[rev-vdW-DF2] ZrOsAs(10-10) (space group P-62m), 22.7 Å slab: WF = 3.93 eV